Mn2TiO6 (Pmn21)
functional: hybrid DFT (HSE06)
mean altermagnetic splitting in HSE06: 0.012 eV

Cr1 Na1 Te2 (No. 186)
functional: a test of r²SCAN's magnetic order (no splitting calculated)
mean altermagnetic splitting in HSE06: 0.000 eV

Gd2Mo3O12 (gadolinium molybdate) (No. 15)
functional: a test of r²SCAN's magnetic order (no splitting calculated)
remark: not an altermagnet, but too close in energy to one to be ranked
mean altermagnetic splitting in HSE06: 0.000 eV

Cr1 O5 Si1 V1 (No. 15)
functional: hybrid DFT (HSE06)
mean altermagnetic splitting in HSE06: 0.073 eV

CrSbS3 (chromium antimony trisulfide) (No. 62)
functional: a test of r²SCAN's magnetic order (no splitting calculated)
mean altermagnetic splitting in HSE06: 0.000 eV

ErMnO3 (Pnma)
functional: a study of an altermagnet's splitting in HSE06 (with r²SCAN's k-mesh correction)
remark: from a coarse k-mesh
mean altermagnetic splitting in HSE06: 0.015 eV

Ca1 O3 Tc1 (No. 62)
functional: hybrid DFT (HSE06)
mean altermagnetic splitting in HSE06: 0.030 eV

Ba2Mn2O5 (C2)
functional: hybrid DFT (HSE06)
mean altermagnetic splitting in HSE06: 0.042 eV

MnO2 (Pbcn)
functional: a study of an altermagnet's splitting in HSE06 (with r²SCAN+U's k-mesh correction)
remark: from a coarse k-mesh
mean altermagnetic splitting in HSE06: 0.057 eV

Cs3Mn3InAsF9 (P-421m)
functional: hybrid DFT (HSE06)
mean altermagnetic splitting in HSE06: 0.143 eV

Ca1 Mn1 O6 Y1 Zr1 (No. 9)
functional: a test of r²SCAN's magnetic order (no splitting calculated)
remark: not an altermagnet
mean altermagnetic splitting in HSE06: 0.000 eV

alpha-copper pyrovanadate
functional: hybrid DFT (HSE06)
mean altermagnetic splitting in HSE06: 0.015 eV

Co3 F12 Mn1 (No. 2)
functional: a test of r²SCAN+U's magnetic order (no splitting calculated)
mean altermagnetic splitting in HSE06: 0.000 eV

orthorhombic LaFeO3 (Pnma)
functional: a study of an altermagnet's splitting in HSE06 (with r²SCAN+U's k-mesh correction)
remark: from a coarse k-mesh
mean altermagnetic splitting in HSE06: 0.011 eV

Mg1 O5 V4 (No. 12)
functional: a test of r²SCAN+U's magnetic order (no splitting calculated)
remark: not an altermagnet
mean altermagnetic splitting in HSE06: 0.000 eV

B1 Cr1 O5 V1 (No. 15)
functional: a test of r²SCAN's magnetic order (no splitting calculated)
remark: not an altermagnet
mean altermagnetic splitting in HSE06: 0.000 eV